Computed values

Ba8PdPtAg2 in P2/m / DFT-r2SCAN / elastic constant (C46) 2.5 GPa
CsZnPO4 in Pnma / DFT-r2SCAN / energy above hull 15 meV/atom / cohesive energy 4.72 eV/atom / density 4.12 g/cm³
C10H8CaCuO11 in C2/c / r²SCAN+rVV10 / effective density of valence states at 300 K 5.8e+20 per cm³ / distance to the next valence band of its spin 0.00 eV / distance to the valence top of the other spin 0.06 eV
Zr2V2Rh in I4/mmm / DFT-r2SCAN / states at the Fermi level 0.76 per eV per atom
IrAu2Zn8 in Immm / DFT-r2SCAN / reflectance (450 nm) 56 % / reflectance (550 nm) 56 % / reflectance (633 nm) 60 % / reflectance (650 nm) 64 %
PbCo2(HPO4)(PO4)(OH)·H2O in P21/m / r²SCAN+U / magnetisation 0.18 T
Cs2MnVSe4 in Fddd / DFT-HSE06 / calculated least direct gap 2.18 eV
BaSn4(PO4)6 in R-3 / DFT-r2SCAN / calculated band gap 4.5 eV